DFT results

DFT-HSE06 run on indium gallium zinc oxide (space group No. 160), Sc atom occupying a Zn lattice site (Sc_Zn) (remark: further charges may be stable) finished: (0/+1) thermodynamic transition level above the valence band edge = 3.00 eV, (0/+1) thermodynamic transition level below the conduction band edge = 0.03 eV
r²SCAN with HSE06 band edges run on In2AlN3 (space group No. 36), N-on-Al antisite (N_Al), assuming phase equilibrium with the bulk decomposition products (remark: further charges may be stable) finished: E_form (EF at midgap) = 5.98 eV
DFT-r2SCAN run on Hf2Ge (space group No. 140), (1 1 0) slab, outermost layer Hf, subsurface 2 Ge finished: workfunction = 3.26 eV
DFT-HSE06 run on Au2(SeO3)2(SeO4) (space group No. 36), Sr atom occupying an Au lattice site (Sr_Au) (remark: further charges may be stable) finished: (−1/0) thermodynamic transition level above the valence band edge = 1.28 eV, (−1/0) thermodynamic transition level below the conduction band edge = 1.38 eV
DFT-r2SCAN run on γ-Au5Zn8 (space group No. 217), (1 0 0) slab, outermost layer half a plane of Au, subsurface 2 Zn finished: Δz of surface Au (positive away from the slab center) = -0.45 Å
DFT-HSE06 run on Cd2SiAs4 (space group Pnma), Se on As's site, site 4c at 0.1 0.25 0.96 (remark: further charges may be stable) finished: (0/+1) thermodynamic transition level above the valence band edge = 0.76 eV, (0/+1) thermodynamic transition level below the conduction band edge = 0.02 eV
DFT-r2SCAN run on K3NS2O6·H2O (space group No. 2), (0 1 0) slab, outermost layer OH, subsurface O, from the bulk band edges finished: electron affinity = 0.37 eV
r²SCAN+U run on KNa2FeO3 (space group No. 62), (0 0 1) slab, outermost layer 2 Na, subsurface O, from the bulk band edges finished: electron affinity = 0.44 eV
r²SCAN+rVV10 run on IrWTe4 (space group No. 8) finished: monolayer thickness between outermost atomic centers = 3.79 Å, centre-to-centre layer separation in the crystal = 6.73 Å, minimum interatomic separation between neighbouring layers = 3.91 Å
r²SCAN with HSE06 band edges run on ordered CdSiAs0.5P1.5 (space group No. 5), O atom occupying a P lattice site (O_P), 4c site (0.25, 0.24, 0.3) finished: (−1/+1) thermodynamic transition level above the valence band edge = 1.47 eV, (−1/+1) thermodynamic transition level below the conduction band edge = 0.44 eV
r²SCAN+rVV10 run on BiAuCl6 (space group No. 2), (1 -1 1) slab, outermost layer Cl, subsurface half a plane of Au and 3 Cl, from the bulk band edges finished: electron affinity = 6.25 eV
DFT-r2SCAN run on cubic gallium arsenide, As-on-Ga antisite next to the H interstitial (As_Ga–H_i) finished: metastable (0/+1) thermodynamic transition level above the valence band edge = 0.81 eV, metastable (−1/0) thermodynamic transition level above the valence band edge = 0.87 eV